Q: What does optB88-vdW//rev-vdW-DF2 give for the reaction Mo((CH3)3CN)2(N(CH3)2)2(g) + 2 SiH4(g) → MoSi2(s) + 2 CH3C(CH2)CH3(g) + 2 CH3NCH2(g) + 3 H2(g) + 2 NH3(g) (remark: this method missed its lab check, putting depositions too far uphill)?
A: The electronic reaction energy is 1.13 eV, the reaction free energy with each gas at 1 bar (200 °C) is -3.15 eV, the reaction free energy with each gas at 1 bar (300 °C) is -3.99 eV and the reaction free energy with each gas at 1 bar (400 °C) is -4.83 eV.